Calculated properties

Compound  Case  Method  Remark  Binding energy of the W 4f7/2 photoemission line (zero at the Fermi level, calibrated using one measured line) [eV]  XPS chemical shift of W 4f7/2 from the substrate component [eV]
bare W(110)  surface W atom (bonded to 10 W, and to Cl and Mo of the adsorbate; 0.1 Å above the adsorbate-free surface's top heavy atom; one of 2 alike) beside reacted MoOCl4 (split into Cl2Mo (on W), O (on W) and 2 × Cl (on W)), coverage 0.88 per nm²  RPBE ΔSCF on r2SCAN+rVV10 geometries  its lab check passed, but had no case like this; other products may be lower  31.46  0.07